How well do first-principles methods describe ZnMnF6 (R-3)?

Curie temperature. Calculations give 5.7 K with r²SCAN+U. Measurements give 9.5 K.

Curie-Weiss temperature. Calculations give 7.4 K with r²SCAN+U. In the lab it is 6 K (LiSbF6 type).

Lattice constant c. Calculations give 13.27 Å with r2SCAN. In the lab it is 13.29 Å (LiSbF6 type).